{"formula": "alpha-Al2O3", "sg": "R-3c", "case": "F on O's site next to Zr on Al's site", "xc": "r²SCAN", "E(d = 3.22 Å) − E(nearest pair) for q = +2 (lowest found) [eV]": -0.09, "E(d = 3.43 Å) − E(nearest pair) for q = +2 (lowest found) [eV]": -0.09, "E(d = 3.56 Å) − E(nearest pair) for q = +2 (lowest found) [eV]": -0.13, "E(d = 3.86 Å) − E(nearest pair) for q = +2 (lowest found) [eV]": -0.15, "E(d = 4.16 Å) − E(nearest pair) for q = +2 (lowest found) [eV]": -0.20, "E(d = 4.33 Å) − E(nearest pair) for q = +2 (lowest found) [eV]": -0.17}
{"formula": "wurtzite gallium nitride", "case": "C_Ga-Sn_Ga complex", "xc": "r²SCAN", "E(d = 4.5 Å) − E(nearest pair) for q = +2 (lowest found) [eV]": -0.03}
{"formula": "baddeleyite-type hafnia", "case": "Sn_Hf-Ta_Hf complex", "xc": "r²SCAN", "E(d = 4.54 Å) − E(nearest pair) for q = +1 (lowest found) [eV]": 0.09}
{"formula": "wurtzite zinc oxide", "case": "Cu_Zn-In_Zn complex", "xc": "r²SCAN", "E(d = 4.56 Å) − E(nearest pair) for q = 0 (lowest found) [eV]": 0.22}
{"formula": "w-aluminum nitride", "case": "Ga_Al-V_Al complex", "xc": "r²SCAN", "remark": "Ga_Al–v_Al can rearrange into a lower defect", "E(d = 4.37 Å) − E(nearest pair) for q = -3 (lowest found) [eV]": -0.02}